Crystal & Space group & System & measured & Functional & Remark & Result \\
\hline
NbWTe₄ & - & ultrathin sheet, +3% uniaxial strain along a shortest lattice vector & - & PW91 & doubtful: the average over energy may be far from the value at the Fermi level itself, and can even change the other way & density of states within about 0.2 eV of the Fermi energy 0.676 states/eV per atom \\
ZrTiSn2 & Pmn21 & -2.25% biaxial strain in the (010) plane, other dimensions held & - & PBEsol & doubtful & density of states within about 0.2 eV of the Fermi energy 0.351 states/eV per atom \\
MgCdCo₂O₄ & Pm, No. 6 & - & - & r²SCAN & not the ground state & density of states within about 0.2 eV of the Fermi energy 0.106 states/eV per atom; electron spin polarization in an energy window around E_F -91.98 %; largest local spin magnetic moment μ_spin 2.626 μB \\
SrRuO₃ & I4/mcm, No. 140 & - & - & PBE & - & density of states within about 0.2 eV of the Fermi energy 0.437 states/eV per atom; electron spin polarization in an energy window around E_F -36.00 %; ΔE relative to Cmcm -34.07 meV per atom \\
HfTa₃C₄ & Pm-3m, No. 221 & - & - & PBE & - & density of states within about 0.2 eV of the Fermi energy 0.286 states/eV per atom \\
FeMoSi2 & P21 & - & - & LDA & - & density of states within about 0.2 eV of the Fermi energy 0.778 states/eV per atom; electron spin polarization in an energy window around E_F 2.65 %; largest local spin magnetic moment μ_spin 0.517 μB \\
Ag₂F & P-3m1, No. 164 & - & - & LDA & - & density of states within about 0.2 eV of the Fermi energy 0.120 states/eV per atom \\
β-In2Se3 & R-3m & +1.5% biaxial strain in the (0001) plane & - & PBE+D3(BJ) & doubtful & density of states within about 0.2 eV of the Fermi energy 0.113 states/eV per atom \\
Si2CGe & P-4m2 & - & - & SCAN & - & density of states within about 0.2 eV of the Fermi energy 0.169 states/eV per atom \\
Mn₂Fe₂PdNi₃ & P4mm, No. 99 & - & - & PBEsol & - & density of states within about 0.2 eV of the Fermi energy 0.792 states/eV per atom; electron spin polarization in an energy window around E_F -42.40 %; largest local spin magnetic moment μ_spin 3.442 μB \\
CoNi₃Si₄ & R3, No. 146 & +1% biaxial strain in the (0001) plane & - & PBEsol & - & density of states within about 0.2 eV of the Fermi energy 0.313 states/eV per atom \\
Hf2NbN3 & I4/mmm & - & - & WC & - & density of states within about 0.2 eV of the Fermi energy 0.320 states/eV per atom \\
CuGaO₂ & R3m, No. 160 & at 1.5 GPa & - & LDA+U & - & density of states within about 0.2 eV of the Fermi energy 0.287 states/eV per atom; average electron speed at the Fermi level 1.817 10⁵ m/s \\
hcp Pd & P63/mmc & - & Pd (Fm-3m): shear modulus = 43 GPa (polycrystal); Pd (fcc, Fm-3m): Young's modulus = 112 GPa (298 K) & optB86b-vdW & - & density of states within about 0.2 eV of the Fermi energy 2.333 states/eV per atom; average electron speed at the Fermi level 2.452 10⁵ m/s; Hill shear modulus 39.40 GPa; VRH-averaged elastic modulus E 110.4 GPa; second-order elastic constant C11 252.9 GPa; second-order elastic constant C12 178.7 GPa \\
W₄MoCAs₄ & P3m1, No. 156 & - & - & PBEsol & - & density of states within about 0.2 eV of the Fermi energy 0.482 states/eV per atom \\
PbSiCSn & R3m, No. 160 & on the lattice of GeSiCSn & - & r2SCAN+rVV10 & - & density of states within about 0.2 eV of the Fermi energy 0.306 states/eV per atom \\
Si & Pm-3m, No. 221 & - & - & SCAN & - & density of states within about 0.2 eV of the Fermi energy 0.398 states/eV per atom; average electron speed at the Fermi level 13.47 10⁵ m/s \\
Fe₂Pt₃ & R-3m, No. 166 & -1.5% biaxial strain in the (0001) plane, other dimensions held & - & optB88-vdW & - & density of states within about 0.2 eV of the Fermi energy 1.062 states/eV per atom; electron spin polarization in an energy window around E_F 2.33 %; largest local spin magnetic moment μ_spin 2.488 μB \\
Ir₃Al₄ & C2/m, No. 12 & - & - & r²SCAN & - & density of states within about 0.2 eV of the Fermi energy 0.405 states/eV per atom \\
Li₃Pb & Fm-3m, No. 225 & on the lattice of Li3Ge & - & PBE & - & density of states within about 0.2 eV of the Fermi energy 0.268 states/eV per atom; average electron speed at the Fermi level 9.365 10⁵ m/s \\
Ta2Nb3P5 & R-3m & - & - & LAK & - & density of states within about 0.2 eV of the Fermi energy 0.621 states/eV per atom \\
Mo3NbC3Si & Immm & - & - & r²SCAN & - & density of states within about 0.2 eV of the Fermi energy 0.653 states/eV per atom \\
ReFe₂Si & Fm-3m, No. 225 & on the lattice of MnFe2Si & - & PBE & - & density of states within about 0.2 eV of the Fermi energy 0.664 states/eV per atom; average electron speed at the Fermi level 3.184 10⁵ m/s; electron spin polarization in an energy window around E_F 64.69 %; largest local spin magnetic moment μ_spin 1.163 μB \\
NaAg₄Sb₂ & R-3m, No. 166 & +3% uniaxial strain along [1-100] & - & WC & - & density of states within about 0.2 eV of the Fermi energy 0.288 states/eV per atom \\